Calculated properties

Compound & Case & Theory & Length of the shortest nickel–aluminum bond [angstrom] & Longest Ni-Al bond distance [angstrom] & Smallest bond length d(Ni–Ni) [angstrom] & Longest Ni-Ni bond distance [angstrom] & Ni–S bond length to the adsorbate [angstrom] \\
\hline
bare NiAl(110) & surface Ni atom (bonded to 6 Al and 3 Ni, and to S of the adsorbate; 0.1 Å below the adsorbate-free surface's top heavy atom) beside intact adsorbed thiophene, coverage 1.08 per nm² & r2SCAN+rVV10 & 2.37 & 2.65 & 2.75 & 2.78 & 2.20 \\